Computed values

1. amorphous Al61Zr39 oxide: r2SCAN meta-GGA (remark: a learned potential made the glass) DC dielectric constant 14.487